Calculated properties

Co$_2$LaAs$_2$ [No. 129] / DFT (r2SCAN) / EFG V$_{zz}$ (La): -0.74 ×10²¹ V/m² / η$_Q$(La): 0.00 / absolute value of eQV_zz/h at the lanthanum nucleus: 3.68 MHz / highest NQR transition frequency for La: 0.788 MHz